Computed values

Compound  Symmetry  System  Method  Remark  Result
corundum (Al2O3)  -  C_O–Si_Al, ground-state configuration in each charge state  HSE  not checked against measurements  formation energy change ΔE_form at the VBM for defect charge -1 and a -1.5% hydrostatic change in cell volume 118 meV; formation energy change ΔE_form at the VBM for defect charge -1 and a +1.5% hydrostatic change in cell volume -117 meV; ΔE_form (-2% biaxial strain, (001) plane, q = -1, E_F at VBM) 220 meV; ΔE_form (+2% biaxial strain, (001) plane, q = -1, E_F at VBM) -430 meV; change in defect formation energy at -1% strain under uniaxial stress along [100] for charge state -1, most favorable orientation, Fermi level at the VBM 17 meV; change in defect formation energy at +1% strain under uniaxial stress along [100] for charge state -1, most favorable orientation, Fermi level at the VBM -92 meV
diamond cubic Si  Fd-3m  Ag on Si's site next to interstitial H, in its lowest form at each charge  HSE  the spin is unsure  change in defect formation energy at -1.5% volumetric strain under hydrostatic deformation, charge state 0 131 meV; change in defect formation energy at +1.5% volumetric strain under hydrostatic deformation, charge state 0 -130 meV; formation energy at -1% strain under [110] uniaxial stress relative to the unstrained crystal, charge state 0, energetically most favourable orientation 27 meV; formation energy at +1% strain under [110] uniaxial stress relative to the unstrained crystal, charge state 0, energetically most favourable orientation -82 meV
monoclinic HfO2  P2_1/c  Sn_Hf–W_Hf, ground-state configuration in each charge state  HSE  not checked against measurements  formation energy change ΔE_form at the VBM for defect charge +2 and a -1.5% hydrostatic change in cell volume -79 meV; formation energy change ΔE_form at the VBM for defect charge +2 and a +1.5% hydrostatic change in cell volume 39 meV; ΔE_form (-2% biaxial strain, (001) plane, q = +2, E_F at VBM) -541 meV; ΔE_form (+2% biaxial strain, (001) plane, q = +2, E_F at VBM) 309 meV; change in defect formation energy at -1% strain under uniaxial stress along [100], charge state +2, Fermi level at the VBM -104 meV; change in defect formation energy at +1% strain under uniaxial stress along [100], charge state +2, Fermi level at the VBM 100 meV
diamond-cubic Ge  Fd-3m  Ga_Ge–H_i, ground-state configuration in each charge state  HSE  -  change in defect formation energy at -1.5% volumetric strain under hydrostatic deformation, charge state 0 79 meV; change in defect formation energy at +1.5% volumetric strain under hydrostatic deformation, charge state 0 -77 meV; strain-induced change in formation energy of the defect in charge state 0, most favourable orientation, (001) biaxial strain of +2% -139 meV; formation energy at -1% strain under [110] uniaxial stress relative to the unstrained crystal, charge state 0, energetically most favourable orientation 23 meV; formation energy at +1% strain under [110] uniaxial stress relative to the unstrained crystal, charge state 0, energetically most favourable orientation -45 meV
sinoite (Si2N2O)  -  B_Si–Va_O, ground-state configuration in each charge state  HSE  the supercell may bias an open shell's anisotropy; not checked against measurements  change in defect formation energy at -1.5% volumetric strain under hydrostatic deformation, charge state 0 -56 meV; change in defect formation energy at +1.5% volumetric strain under hydrostatic deformation, charge state 0 52 meV; ΔE_form (-2% biaxial strain, (001) plane, q = 0) -78 meV; ΔE_form (+2% biaxial strain, (001) plane, q = 0) -31 meV; formation energy relative to the unstrained crystal at -1% strain under [100] uniaxial stress, defect charge 0 12 meV; formation energy relative to the unstrained crystal at +1% strain under [100] uniaxial stress, defect charge 0 -33 meV
4H-SiC  P6_3mc  Be_Si–P_Si, ground-state configuration in each charge state  HSE  not checked against measurements  formation energy change ΔE_form at the VBM for defect charge -1 and a -1.5% hydrostatic change in cell volume -84 meV; formation energy change ΔE_form at the VBM for defect charge -1 and a +1.5% hydrostatic change in cell volume 77 meV; ΔE_form (-2% biaxial strain, (001) plane, q = -1, E_F at VBM) -308 meV; ΔE_form (+2% biaxial strain, (001) plane, q = -1, E_F at VBM) 75 meV; change in defect formation energy at -1% strain under uniaxial stress along [100] for charge state -1, most favorable orientation, Fermi level at the VBM -111 meV; change in defect formation energy at +1% strain under uniaxial stress along [100] for charge state -1, most favorable orientation, Fermi level at the VBM -4 meV
2H-AlN  -  Y_Al–Zn_Al, ground-state configuration in each charge state  HSE  not checked against measurements  formation energy change ΔE_form at the VBM for defect charge -1 and a -1.5% hydrostatic change in cell volume 328 meV; formation energy change ΔE_form at the VBM for defect charge -1 and a +1.5% hydrostatic change in cell volume -323 meV; ΔE_form (-2% biaxial strain, (001) plane, q = -1, E_F at VBM) 920 meV; ΔE_form (+2% biaxial strain, (001) plane, q = -1, E_F at VBM) -963 meV; change in defect formation energy at -1% strain under uniaxial stress along [100] for charge state -1, most favorable orientation, Fermi level at the VBM 163 meV; change in defect formation energy at +1% strain under uniaxial stress along [100] for charge state -1, most favorable orientation, Fermi level at the VBM -178 meV